aqueous [Ru(C5H7O2)(OH)(H2O)3] complex, octahedral, singlet, ligand bound by 2 carbonyl O; ligand, in any protonation state: acetylacetonate by B3LYP-D4/C-PCM with no outer waters -> Ru–O bond length to the ligand's carbonyl group 2.022 Å, Ru–OH bond length 2.066 Å, d_min(Ru–OH2) 2.190 Å, largest Ru–Ow bond distance 2.218 Å